Simulation summary

Compound & Space group & System & Functional & Result \\
\hline
Mo2ReS5Te & Cm & - & r2SCAN+D3(BJ)-ATM+SOC & DOS near E$_{F}$ (about ±0.2 eV) 0.379 states/eV per atom \\
FeNi$_{2}$Rh & No. 139 & (100) facet, 3.6 Å thick film & GGA-PBEsol & DOS near E$_{F}$ (about ±0.2 eV) 1.322 states/eV per atom; spin polarisation near the Fermi level -45.64 %; maximum site-projected spin moment 3.102 μB \\